{"compound": "stishovite (SiO2)", "space_group": "P42/mnm", "method": "BKS (force field)", "relative energy E_rel (reference: P41212 structure) [meV/atom]": -107.5}